Calculated properties

With DFT (r2SCAN), we obtain for a (110) slab of aluminium orthovanadate (AlVO$_{4}$) in Cmcm (9.1 Å film) a mean nearest-neighbor separation of 1.706 Å, a film thickness (nucleus to nucleus) of 6.592 Å and a minimum interatomic distance of 1.653 Å. With DFT (LDA), we obtain for a (100) slab of Sc$_{5}$In$_{2}$Al in I4/mmm (6.7 Å film) a work function of 3.05 eV. With DFT-PBEsol, we obtain for a neutral Pt vacancy (site 2 of 2) in MoPt3 in I4/mmm (36-atom cell, Pt-rich) an E$_{f}$ of 2.13 eV. Calculations on a (10$\bar{1}$0) slab of AuBi$_{2}$Sb in R$\bar{3}$m (11.2 Å film) with r2SCAN+SOC (remark: doubtful: it includes the strain energy of another functional's geometry) yield a surface energy per unit area of 0.43 J/m2. Calculations on indium-site mercury (site 1 of 2) in YSc$_{3}$In$_{2}$N$_{6}$ in C2 (25% Hg) with HISS yield a calculated largest energy gap near the Fermi level of 2.152 eV, a calculated occupied-unoccupied gap of 0.811 eV, a net spin magnetization integrated over the cell of 1 μB and a highest spin moment of any atom of 0.221 μB. With HISS, we obtain for a (010) slab of In$_{3}$Ga$_{2}$P$_{4}$Sb in Cm (4.1 Å film) an E$_{vac}$ − E$_{CBM}$ of 3.43 eV. Calculations on a sheet of PoSbBr in P3m1 (4 layers) with TPSS (remark: doubtful) yield a work function of 6.38 eV. With PBEsol+SOC, we obtain for the (001) surface of NpAs in Fm-3m (8.6 Å film) a magnetic moment of 1.67 μ_B/atom. Calculations on a (100) slab of RbNaSe in P4/nmm (12.0 Å film) with hybrid DFT (HSE06) yield a mean nearest-neighbor separation of 3.030 Å, a film thickness (nucleus to nucleus) of 9.897 Å and a minimum interatomic distance of 2.748 Å. With DFT (r2SCAN), we obtain for a (100) slab of NbNi$_{4}$ in Imma (7.6 Å film) a mean nearest-neighbor separation of 2.399 Å, a film thickness (nucleus to nucleus) of 5.904 Å and a minimum interatomic distance of 2.298 Å. With DFT-PBEsol, we obtain for Pd$_{3}$PtZnCd in I4/mmm a volume per atom of 15.0 A^3/atom. With r2SCAN+rVV10+SOC, we obtain for a free-standing 2D crystal of nickelous chloride (NiCl$_{2}$) in P6$_{3}$mc (1 layer) an E$_{vac}$ − E$_{CBM}$ of 5.00 eV. Calculations on a (10$\bar{1}$0) slab of V$_{2}$W in P$\bar{3}$m1 (11.0 Å film) with DFT (r2SCAN) yield a surface energy per unit area of 3.12 J/m2. Calculations on the (001) surface of PbPo in Fm-3m (16.4 Å film) with rVV10 yield a calculated minimum vertical band gap of 0.388 eV. Calculations on a (111) slab of Co$_{3}$Ni in Pm$\bar{3}$m (6.0 Å film) with DFT (LDA) (remark: doubtful) yield a mean density of states in a window of roughly ±0.2 eV centred on E$_{F}$ of 1.341 states/eV per atom and a spin polarization around the Fermi energy of -62.76 %. With optB88-vdW, we obtain for Hf substituting for Ti in C15 TiCo2 in Fd-3m (1 in 8) (remark: doubtful: it includes the strain energy of another functional's geometry) a ΔE$_{sub}$ of -0.22 eV.